{"compound": "TmBi₂O₄Cl", "space_group": "P4/mmm, tetragonal", "system": "(001) surface, outermost layer a half-occupied layer of Cl, subsurface Bi, from the bulk band edges", "method": "HSE06", "remark": "4f levels left out", "E_vac − E_VBM [eV]": 7.32}
{"compound": "Cu₂ScO₄", "space_group": "I4₁/a, tetragonal", "system": "(101) surface, outermost layer O, subsurface O and 3 Cu, from the bulk band edges", "method": "r2SCAN", "E_vac − E_VBM [eV]": 6.83}
{"compound": "Bi₁₄Mo₅O₃₆", "space_group": "C2, monoclinic", "system": "(100) surface, outermost layer O, subsurface Bi, from the bulk band edges", "method": "HSE06", "E_vac − E_VBM [eV]": 6.89}
{"compound": "Sr₂Mn₂O₅", "space_group": "Pbam, orthorhombic", "system": "(010) surface, outermost layer a half-occupied layer of O, subsurface O and Mn, from the bulk band edges", "method": "HSE06", "E_vac − E_VBM [eV]": 6.26}
{"compound": "ordered AgInTe₁.₅S₀.₅", "space_group": "C2, monoclinic", "system": "(001) surface, outermost layer a half-occupied layer of Te, subsurface Ag, from the bulk band edges", "method": "r²SCAN+rVV10", "E_vac − E_VBM [eV]": 5.50}
{"compound": "tetragonal PTO", "space_group": "P4mm, tetragonal", "system": "(110) surface, outermost layer a half-occupied layer of O, subsurface PbTiO, from the bulk band edges", "method": "r2SCAN", "E_vac − E_VBM [eV]": 6.06, "observed": "PbTiO3 (P4mm): ionisation energy = 6.9 eV (valence band maximum relative to vacuum)"}
{"compound": "Ba4SrSn5O15", "space_group": "P4/mmm", "system": "(102) surface, ending in SnO2 over BaO, SnO2, BaO, SnO2, BaO, SnO2 and BaO, from the bulk band edges", "method": "HSE06", "E_vac − E_VBM [eV]": 6.08}
{"compound": "alpha-magnesium bismuthide", "system": "(011̄1) surface, outermost layer Bi, subsurface Mg, from the bulk band edges", "method": "r²SCAN+rVV10", "E_vac − E_VBM [eV]": 4.65}
{"compound": "Rb2KFeF6", "space_group": "Fm-3m", "system": "(100) surface, ending in KFeF4 over F, from the bulk band edges", "method": "r²SCAN+U", "E_vac − E_VBM [eV]": 6.66}
{"compound": "Ba₂MgSeO₆", "space_group": "Fm3̄m, cubic", "system": "(100) surface, outermost layer MgSeO₄, subsurface O, from the bulk band edges", "method": "HSE06", "E_vac − E_VBM [eV]": 7.44}
{"compound": "Na2CoGeO4", "space_group": "Pc", "system": "(010) surface, ending in O over NaCo, O and O, from the bulk band edges", "method": "r²SCAN+U", "E_vac − E_VBM [eV]": 4.93}
{"compound": "nowackiite (Cu₆Zn₃As₄S₁₂)", "system": "(011̄2) surface, outermost layer AsS, subsurface AsS and Cu, from the bulk band edges", "method": "HSE06", "E_vac − E_VBM [eV]": 5.75}
{"compound": "ordered Mg₀.₂Hg₀.₄Cd₀.₄Se", "space_group": "I4̄m2, tetragonal", "system": "(001) surface, outermost layer a half-occupied layer of Hg, subsurface Se and Cd, from the bulk band edges", "method": "r²SCAN+rVV10", "E_vac − E_VBM [eV]": 5.56}
{"compound": "CaIn2As2", "space_group": "R-3m", "system": "(0001) surface, ending in In over As, from the bulk band edges", "method": "r²SCAN+rVV10", "E_vac − E_VBM [eV]": 4.16}
{"compound": "Gd₂Ti₂O₇ (gadolinium titanate)", "space_group": "Fd3̄m, cubic", "system": "(110) surface, outermost layer a half-occupied layer of GdTi, subsurface 2 O, from the bulk band edges", "method": "HSE06", "E_vac − E_VBM [eV]": 6.88}
{"compound": "M-type LuTaO4", "space_group": "C2/c", "system": "(110) surface, ending in LuO over O, from the bulk band edges", "method": "HSE06", "E_vac − E_VBM [eV]": 6.58}
{"compound": "Al₂HfO₅", "space_group": "Cmcm, orthorhombic", "system": "(010) surface, outermost layer 2 O, subsurface 2 Al, from the bulk band edges", "method": "HSE06", "E_vac − E_VBM [eV]": 9.38}
{"compound": "Co(C₄H₆N₈)(N₃)₂", "space_group": "P1̄, triclinic", "system": "(001) surface, outermost layer N, subsurface N, N and Co, from the bulk band edges", "method": "HSE06", "E_vac − E_VBM [eV]": 7.24}
{"compound": "Ba3Ta6Si4O26", "space_group": "P-62m", "system": "(0001) surface, ending in 6 O over 3 Ta, from the bulk band edges", "method": "r2SCAN", "E_vac − E_VBM [eV]": 8.37}
{"compound": "phase II cesium nitrate", "system": "(112̄0) surface, outermost layer O, subsurface 2 O and Cs₃N₃O₂, from the bulk band edges", "method": "HSE06", "E_vac − E_VBM [eV]": 7.20}
{"compound": "Sn2TeSe6", "space_group": "C2/m", "system": "(10-1) surface, ending in half a plane of Se over half a plane of Se, Sn, Se and Sn, from the bulk band edges", "method": "r²SCAN+rVV10", "E_vac − E_VBM [eV]": 5.84}
{"compound": "MgZnS2", "space_group": "P3m1", "system": "(11-20) surface, ending in MgZnS2 over MgZnS2, from the bulk band edges", "method": "HSE06", "E_vac − E_VBM [eV]": 6.87}
{"compound": "Ca6ZrSe8", "space_group": "Fm-3m", "system": "(210) surface, ending in Se over 2 Ca (out of Ca2ZrSe2), Se, Ca2Se2 (out of Ca4Se2) and Se, from the bulk band edges", "method": "r²SCAN+rVV10", "E_vac − E_VBM [eV]": 5.10}
{"compound": "SrCaN2", "space_group": "C2/m", "system": "(31-1) surface, ending in Ca over Sr2N4, from the bulk band edges", "method": "HSE06", "E_vac − E_VBM [eV]": 2.98}